Calculated properties

intermetallic V9MoW (Cm, monoclinic) by r2SCAN meta-GGA => average DOS within approximately ±0.4 eV of the Fermi level 1.322 states/eV per atom, energy of mixing ΔE_mix (reference states: V9Mo2 and V9W2, both in space group C2/m) 0.698 meV/atom
intermetallic V3Cr3Mn2 (Pmmm, orthorhombic) by HSE06 hybrid DFT => average DOS within approximately ±0.4 eV of the Fermi level 0.424 states/eV per atom